α-cristobalite SiO2(101) slab bearing 4.9 single silanols (≡Si-OH) per square nanometer of surface, band of the Hf-O stretch of O bonded to C and Hf (the lower in wavenumber of 2 such; one mode per cell) at the reacting site after the step O-H* + Hf(OEt)4 → O-Hf(OEt)3* + EtOH, 1.6 nm² per periodic cell by rev-vdW-DF2 (remark: not checked against measurements; the product may have lower forms) → out-of-plane IR intensity per cell 10 km/mol
(001) face of silicon (2×1 structure, rest of the surface covered with H), band of the symmetric Si-H stretch of SiH3 bonded to Ge (one mode per cell) at the reacting site after the step SiH3CH3(g) → SiH3* + CH3* (at the two atoms of one dimer (bare Si and bare Ge)), 2.4 nm² per periodic cell by rev-vdW-DF2 (remark: not checked against measurements; the product may have lower forms) → out-of-plane IR intensity per cell 30 km/mol
amorphous InGaZnO4 with 6.9 OH/nm², band of the Ga-O stretch of OH bonded to two Ga (mixed with the In-O stretch of OH bonded to Ga and In; the lower in wavenumber of 2 such; one mode per cell) at the reacting site after the step O-GaMe2* + H2O → O-GaMe(OH)* + CH4 (earlier: GaMe3 binds at O-H and loses Me as CH4), 1.2 nm² per periodic cell by r²SCAN+rVV10 (remark: not checked against measurements; one small patch, and a learned potential made the glass; the product may have lower forms; less sure, as it couples to atoms that were held) → out-of-plane IR intensity per cell 0.0 km/mol
hydroxylated α-Al2O3(0001), with 15.3 bridging OH per nm², band of the antisymmetric Mo-Cl stretch of Cl bonded to Mo (2 modes per cell) at the reacting site before the step O-MoCl4* + H2O → O-MoCl3(OH)* + HCl (earlier: MoCl5 binds at O-H and loses Cl as HCl), 1.4 nm² cell by rev-vdW-DF2 (remark: not checked against measurements; less sure, as it couples to atoms that were held) → out-of-plane IR intensity per cell 3.0 km/mol
uncovered (0001) face of ruthenium, band of the C-C stretch of CH bonded to two C and Ru (mixed with the bend of CH bonded to two C and Ru; the highest in wavenumber of 3 such; 2 modes per cell) at the reacting site before the step C5H5* → C5H4* + H* (earlier: Cp is adsorbed alone), 1.0 nm² per periodic cell by rev-vdW-DF2 (remark: not checked against measurements) → out-of-plane IR intensity per cell 0.0 km/mol